First-principles data

TiSn3S7Te (space group P3m1), As incorporated on the S sublattice (site 2 of 7), 1 out of 21
functional: DFT (r2SCAN)
DOS within ~0.4 eV of EF: 0.293 states/eV per atom

TaNi4Cu (space group F-43m), Fe incorporated on the Ni sublattice, 1 out of 16
functional: DFT-PBEsol
DOS within ~0.4 eV of EF: 0.756 states/eV per atom
spin polarization near the Fermi level: -7.02 %
total magnetic moment per cell: 1.372 μ_B
max. atomic spin moment ms: 1.291 μ_B

Sn2S3Te (space group P3m1)
functional: r²SCAN+D3(BJ)
DOS within ~0.4 eV of EF: 0.200 states/eV per atom

Sr3AuSn3 (space group P-1), neutral He interstitial defect, 28-atom supercell
functional: DFT-PBEsol
DOS within ~0.4 eV of EF: 0.323 states/eV per atom

CoCuAl2 (space group Cmme)
functional: DFT-PBEsol
DOS within ~0.4 eV of EF: 0.161 states/eV per atom
G_VRH: 93.55 GPa
E_Hill: 234.9 GPa
ν_VRH: 0.256
polycrystalline longitudinal sound velocity: 6.867 km s⁻¹
shear sound speed (polycrystalline): 3.934 km s⁻¹

IrWO5 (space group Amm2)
functional: r²SCAN-L
DOS within ~0.4 eV of EF: 0.269 states/eV per atom

GeSi4C2 (space group Cm), neutral H interstitial defect, 42-atom supercell
functional: DFT (r2SCAN)
DOS within ~0.4 eV of EF: 0.124 states/eV per atom

TaW6Al (space group P4/mmm)
functional: hybrid DFT (HSE06)
DOS within ~0.4 eV of EF: 0.551 states/eV per atom

ZrTaCo2Ni2 (space group Imm2)
functional: DFT-PBEsol
remark: doubtful: the average over energy may be far from the value at the Fermi level itself, and can even change the other way
DOS within ~0.4 eV of EF: 1.197 states/eV per atom

Ti5Ru8Al3 (space group P2/m), neutral Ru vacancy (next to 6 Ru and 8 Ti), 32-atom supercell
functional: r²SCAN+SOC
DOS within ~0.4 eV of EF: 0.473 states/eV per atom

MgZrZnSn (space group P-1)
functional: hybrid DFT (HSE06)
DOS within ~0.4 eV of EF: 0.294 states/eV per atom

Au2Ag (space group I4_1/amd)
functional: optB88-vdW
DOS within ~0.4 eV of EF: 0.310 states/eV per atom

In3AlAsSb3 (space group P3m1)
functional: MS-PBEl
DOS within ~0.4 eV of EF: 0.051 states/eV per atom

V6Pd3NiAg2 (space group C2/m)
functional: DFT (LDA)
DOS within ~0.4 eV of EF: 1.073 states/eV per atom

Mg6LaSc (space group P4/mmm), neutral antisite Sc on the La sublattice, 32-atom supercell
functional: r²SCAN+D3(BJ)
DOS within ~0.4 eV of EF: 0.503 states/eV per atom

Sc6OsTe2 (space group P-62m), Br incorporated on the Te sublattice, 1 out of 6
functional: SG4
DOS within ~0.4 eV of EF: 0.968 states/eV per atom

Mn4ZnN3 (space group P6_3/mmc), O incorporated on the N sublattice (site 1 of 2), 5.56% O substitution
functional: DFT-PBEsol
DOS within ~0.4 eV of EF: 0.607 states/eV per atom
spin polarization near the Fermi level: -18.51 %
total magnetic moment per cell: 51.57 μ_B
max. atomic spin moment ms: 2.331 μ_B

modified-fluorite ruthenium dioxide
functional: OFR2
DOS within ~0.4 eV of EF: 0.537 states/eV per atom

Au4Ag (space group C2/m)
functional: DFT (r2SCAN)
DOS within ~0.4 eV of EF: 0.259 states/eV per atom

Zr2AgS4 (space group Fd-3m)
functional: HISS
DOS within ~0.4 eV of EF: 0.344 states/eV per atom

Mg2VO4 (space group Fd-3m), Ni incorporated on the vanadium sublattice, 1 out of 4
functional: DFT (r2SCAN)
DOS within ~0.4 eV of EF: 0.258 states/eV per atom
spin polarization near the Fermi level: 14.70 %
total magnetic moment per cell: 4.429 μ_B
max. atomic spin moment ms: 1.905 μ_B

Pd2Cu3 (space group C2/m), neutral Cu vacancy (site 2 of 2), 30-atom supercell
functional: DFT-PBEsol
DOS within ~0.4 eV of EF: 0.485 states/eV per atom

Pd2InSb (space group P-6m2)
functional: hybrid DFT (HSE06)
DOS within ~0.4 eV of EF: 0.404 states/eV per atom

silicon monotelluride (space group R-3m), Al incorporated on the Si sublattice, 1 out of 14
functional: optB86b-vdW
DOS within ~0.4 eV of EF: 0.116 states/eV per atom

Al4Ti3C6 (space group R-3m), O incorporated on the C sublattice (next to 3 Al and 3 Ti), 4.17% O substitution
functional: DFT (r2SCAN)
DOS within ~0.4 eV of EF: 0.166 states/eV per atom

Co2Pt3Ni (space group P-3m1)
functional: PBEsol+SOC
DOS within ~0.4 eV of EF: 1.220 states/eV per atom
max. atomic spin moment ms: 1.899 μ_B
highest atom-resolved orbital moment mL in absolute value: 0.104 μ_B

Nb4Mo3WB4 (space group Cm)
functional: DFT (r2SCAN)
DOS within ~0.4 eV of EF: 0.333 states/eV per atom
mixing enthalpy with respect to Cmcm NbMoB and Cmcm NbWB: -0.405 meV per atom

TiCuAl5 (space group R3m), Zr incorporated on the Ti sublattice, 1 out of 4
functional: DFT (r2SCAN)
DOS within ~0.4 eV of EF: 0.531 states/eV per atom

Hf2TiGe2 (space group P4/mbm)
functional: HISS
DOS within ~0.4 eV of EF: 0.521 states/eV per atom

MgPt4Zn2Ge (space group P4/mmm), Ni substituting for Zn (next to 4 Ge and 8 Pt), 25% Ni
functional: SCAN
DOS within ~0.4 eV of EF: 0.320 states/eV per atom
spin polarization near the Fermi level: -25.74 %
total magnetic moment per cell: 1.038 μ_B
max. atomic spin moment ms: 0.830 μ_B

WMo8 (space group I4/mmm), neutral W-on-Mo antisite (next to 6 Mo and 2 W), 27-atom cell
functional: hybrid DFT (HSE06)
DOS within ~0.4 eV of EF: 0.468 states/eV per atom

Pt2Cu3 (space group Pm), neutral antisite Pt on the Cu sublattice (site 1 of 6), 30-atom supercell
functional: r²SCAN+SOC
DOS within ~0.4 eV of EF: 0.585 states/eV per atom